{"compound": "bare Ru(0001) versus methylated amorphous SiO2 (a model of SiOCH), with 2.8 Si-CH3 and 1.4 OH per nm²", "system": "initial uptake of tricarbonyl(1,3-cyclohexadiene)ruthenium with no inhibitor, precursor at 10 Pa", "method": "transition-state theory on r²SCAN+rVV10 (no better than guessing on published processes)", "remark": "this method missed its lab check on sticking probabilities; first steps on ideal surfaces, not a film's selectivity; one patch of a glass that a learned potential made; the limits are for a further step that takes 1 s or no time; the slab may have a lower form; this approach missed its lab check on selectivity; uptake on Ru(0001) may be too high", "lower limit of log10 r_uptake(Ru(0001)) − log10 r_uptake(SiOCH) at 150 °C": 14.6, "lower limit of log10 r_uptake(Ru(0001)) − log10 r_uptake(SiOCH) at 250 °C": 13.1, "lower limit of log10 r_uptake(Ru(0001)) − log10 r_uptake(SiOCH) at 350 °C": 12.0, "upper bound for the uptake rate on Ru(0001) relative to that on SiOCH, as log10, at 150 °C": 15.6, "upper bound for the uptake rate on Ru(0001) relative to that on SiOCH, as log10, at 250 °C": 15.1, "upper bound for the uptake rate on Ru(0001) relative to that on SiOCH, as log10, at 350 °C": 13.5}